First-principles data

According to evGW0@r2SCAN, Mg2GeO4 (Imma, No. 74) has a calculated min. direct gap of 6.394 eV. Measurements on Mg2GeO4 (spinel, Fd-3m) find an optical gap of 5.1 eV (film, spectroscopic ellipsometry).
According to SevenNet-0 (machine-learned potential), Ga6PAs5 (C2) (remark: without LO-TO splitting) has a highest Γ-point phonon frequency of 319 cm-1.
According to N12, Hf2Fe7 (C2/m, No. 12) (+3.38% shear strain between [100] and [010]) has a near-Fermi-level density of states (DOS, window half-width ≈ 0.2 eV) of 0.963 states/eV per atom, a spin polarisation near the Fermi level of -31.32 % and a highest spin magnetic moment among all atomic sites of 2.186 μ_B.
According to DFT (PBEsol), pyrite-type SiO2 has a formation energy from the elements of -2.45 eV atom⁻¹. In experiments on SiO2 (alpha quartz, P3121), the formation enthalpy is -3.1471 eV/atom.
According to DFT (r2SCAN), Tl2NiH4 (I4/mmm, No. 139) has a density of 7.816 g cm⁻³, an average nearest-neighbor distance of 1.856 Å, an a-axis lattice constant of 4.940 Å, a unit-cell parameter c of 8.211 Å and a ⟨d⟩ from the Tl site to its 8 NNs of 2.705 Å.
At the DFT (r2SCAN) level, Al8SiCN4S2 (Amm2, No. 38) (-4.5% uniaxial strain along [100]) shows a volume per atom of 13.5 Å^3/atom.
At the DFT (PBEsol) level, MnRh2Pb4 (P4/mmm) (remark: not the ground state) shows a magnetic moment per atom of 0.00 μ_B/atom.
At the DFT (PBEsol) level, MnRu4Pb3 (I4/mmm) shows a bulk modulus K of 176 GPa.
At the TASK level, Al8As7Sb (R3) shows a strong-absorption onset (α = 10 μm⁻¹) of 2.619 eV, an optical reflectivity at a wavelength of 589 nm of 31.08 %, a n(589 nm) of 3.518, an extinction coefficient k at 589 nm of 0.073, a n(193 nm) of 1.547 and an extinction coefficient k at 193 nm of 2.947.
At the hybrid DFT (HSE06) level, Mg2SiS4 (P-3m1) (+1% uniaxial strain along [11-20]) shows a volume per atom of 20.0 Å^3/atom.
At the DFT (r2SCAN) level, Zn2Sb2O7 (C2/m, No. 12) (+2.4% uniaxial strain along [001], other dimensions held) shows a me* of 0.29 mₑ.
At the DFT (PBEsol) level, CaHgGe (Pnma, No. 62) shows a volume per atom of 22.6 Å^3/atom.
At the DFT (r2SCAN) level, YLuP (P4/nmm) shows a formation energy from the elements of -1.08 eV atom⁻¹.
According to hybrid DFT (HSE06), Ag3NbO4 (I-42m, No. 121) has a volume per atom of 16.7 Å^3/atom.
According to rev-vdW-DF2, Sn3S5Te (P3m1, No. 156) has a calculated VBM–CBM gap of 0.00 eV.
At the AM05 level, RhIn2 (Fm-3m, No. 225) shows a minimum optical phonon frequency ω_min at the Γ point (imaginary modes negative) of 144.1 cm-1.